Calculated properties

* ordered CdSe0.75Te0.25(11-20) surface in R3m, rhombohedral, slab thickness = 6.6 Å: DFT-PBEsol conduction band minimum below the vacuum level 4.1 eV
* ordered Ba0.5Ca1.5Ge(110) surface in Pmc2_1, orthorhombic, slab thickness = 8.6 Å: DFT-r2SCAN conduction band minimum below the vacuum level 2.0 eV
* ordered Sc0.5In0.25Al0.25N(110) surface in P4/mmm, tetragonal, slab thickness = 11.1 Å: DFT (LDA) conduction band minimum below the vacuum level 3.8 eV
* LaH2Cl in R-3m, sheet, 1 layer: HISS conduction band minimum below the vacuum level 3.4 eV
* Pb4CdTe5, (100)-oriented film, approximately 8 Å thick, {322} in cubic notation, with sulfur replacing the outermost tellurium: HISS conduction band minimum below the vacuum level 4.0 eV
* ordered PtS0.5Se1.5 in P2_1/m, monoclinic, freestanding sheet, layer number N = 1: HSE06+D3(BJ) (remark: doubtful: this k-mesh is coarse for a metal) conduction band minimum below the vacuum level 4.2 eV
* ordered In0.2Ga0.2Al0.6P(010) surface in Imm2, orthorhombic, slab thickness = 7.8 Å: DFT-r2SCAN conduction band minimum below the vacuum level 4.1 eV
* barium tellurate (BaTeO4) in P2_1/c, monoclinic, (001) surface, slab thickness = 13.5 Å: PBEsol+D3(BJ) conduction band minimum below the vacuum level 2.8 eV
* Li5CuO4, (100)-oriented film, ca. 10 Å thick, in the ordered crystal's own setting, outermost Li sites occupied by K: DFT-r2SCAN conduction band minimum below the vacuum level 0.7 eV
* SrCaGe(100) surface in P4/nmm, tetragonal, slab thickness = 12.2 Å: DFT-HSE06 conduction band minimum below the vacuum level 2.6 eV
* Mg2Sc2MnS6, (110)-oriented film, ~10 Å thick, indexed on the ordered crystal's axes: HISS conduction band minimum below the vacuum level 3.4 eV
* potassium tetrafluoronickelate (K2NiF4) in I4/mmm, tetragonal, (001) surface, slab thickness = 19.4 Å: DFT-r2SCAN (remark: not the ground state) conduction band minimum below the vacuum level 1.9 eV
* RaAg2SiSe4(001) surface in I222, orthorhombic, slab thickness = 8.4 Å: DFT-PBEsol conduction band minimum below the vacuum level 3.6 eV
* CsRbPdSe2(100) surface in Imm2, orthorhombic, slab thickness = 11.5 Å: DFT-HSE06 conduction band minimum below the vacuum level 2.1 eV
* Cs3Cl2Br(11-20) surface in P-3m1, trigonal, slab thickness = 9.9 Å: DFT-PBEsol conduction band minimum below the vacuum level 1.3 eV
* MoInO4(001) surface in P2_1/c, monoclinic, slab thickness = 3.6 Å: PBEsol+SOC conduction band minimum below the vacuum level 4.5 eV
* HgGa2Se2, (010)-oriented film, thickness ≈ 9 Å, indexed as {11-20} in the underlying hexagonal cell: DFT (LDA) conduction band minimum below the vacuum level 4.4 eV
* RbScO2, (110) film, about 10 Å thick (on the ordered crystal's own axes), with Cs for the outermost Rb: DFT-HSE06 conduction band minimum below the vacuum level 1.1 eV
* ordered In0.5Ga1.5NAs(010) surface in Cm, monoclinic, slab thickness = 5.4 Å: HSE03 conduction band minimum below the vacuum level 4.4 eV
* AlSiCN(11-20) surface in P3m1, trigonal, slab thickness = 9.3 Å: WC conduction band minimum below the vacuum level 3.1 eV
* stannic oxide (SnO2) in Fd-3m, cubic, (001) surface, slab thickness = 4.5 Å: HSE06@PBE conduction band minimum below the vacuum level 4.8 eV [experiment: SnO2 (P42/mnm): electron affinity = 4.8 eV]
* In2Po5, sheet: BEEF-vdW conduction band minimum below the vacuum level 4.0 eV
* Ba4SbTe2Cl(100) surface in I4/mmm, tetragonal, slab thickness = 13.7 Å: DFT (LDA) conduction band minimum below the vacuum level 2.9 eV
* ordered GaP0.2Sb0.8(100) surface in Imm2, orthorhombic, slab thickness = 8.5 Å: DFT-PBEsol conduction band minimum below the vacuum level 4.0 eV
* sodium gallate (NaGaO2) in I-42d, tetragonal, (110) surface, slab thickness = 3.7 Å: DFT-HSE06 conduction band minimum below the vacuum level 1.9 eV
* Pt4S3Se5, sheet: HISS (remark: doubtful) conduction band minimum below the vacuum level 4.0 eV
* arsenic(III) oxide (As2O3) in C2, monoclinic, freestanding sheet, 4-layer slab: BEEF-vdW conduction band minimum below the vacuum level 2.4 eV
* Fr2NaAlCl6 in Fm-3m, (110) surface, 14.6 Å film: DFT-PBEsol conduction band minimum below the vacuum level 2.8 eV
* HgZn2Se3(010) surface in Cc, monoclinic, slab thickness = 12.3 Å: DFT-PBEsol conduction band minimum below the vacuum level 4.5 eV
* CsPdTe(010) surface in C2/m, monoclinic, slab thickness = 4.6 Å: DFT-HSE06 conduction band minimum below the vacuum level 2.7 eV
* CuHg2BS4 in I-4, (100) surface, 5.4 Å film: DFT-PBEsol conduction band minimum below the vacuum level 3.7 eV
* SnSi6C(010) surface in Cm, monoclinic, slab thickness = 5.5 Å: TM conduction band minimum below the vacuum level 4.8 eV